Calculations on Hf2TaNbS8 (P3m1) with r²SCAN+rVV10 yield a density of states within about 0.4 eV of the Fermi energy of 0.338 states/eV per atom, a Voigt–Reuss–Hill shear modulus of 29.56 GPa, a Hill-averaged Young's modulus of 71.89 GPa, an elastic constant C11 of 156.3 GPa, an elastic constant C12 of 34.66 GPa and an elastic constant C13 of 9.26 GPa. Calculations on Ni7PtGe4 (P-3m1) with DFT-HSE06 yield a density of states within about 0.4 eV of the Fermi energy of 0.369 states/eV per atom.